At the TPSS level, a neutral cobalt-site vacancy in intermetallic ScCoCuSn [F-43m, #216] (32-atom supercell) shows an electronic density of states near the Fermi level (within about 0.4 eV) of 0.696 states/eV per atom.